| Compound | Symmetry | System | Functional | Calculated electronic band gap [eV] |
|---|---|---|---|---|
| monoclinic Zn3CdO2S2 | C2 | under biaxial strain of +2% in the (001) plane | vdW-DF-cx | 0.79 |
| triclinic BiSb3Ge2O10 | P1 | - | DD-PBE0 | 4.32 |